DFT results

Lu2ZrO5 (No. 63)
functional: DFT (r2SCAN)
percent change in lattice parameter a per 1% change in volume: 0.35
percent change in lattice parameter b per 1% change in volume: 0.31
percentage change in lattice constant c for a volume change of 1%: 0.35

CaV2O4 (No. 20)
functional: r2SCAN+U
percent change in lattice parameter a per 1% change in volume: 0.33
percent change in lattice parameter b per 1% change in volume: 0.36
percentage change in lattice constant c for a volume change of 1%: 0.31

ordered inverse spinel Zn2TiO4
functional: DFT (r2SCAN)
percent change in lattice parameter a per 1% change in volume: 0.32
percentage change in lattice constant c for a volume change of 1%: 0.36

Y2Zr2N3 (No. 12)
functional: DFT (r2SCAN)
percent change in lattice parameter a per 1% change in volume: 0.40
percent change in lattice parameter b per 1% change in volume: 0.34
percentage change in lattice constant c for a volume change of 1%: 0.32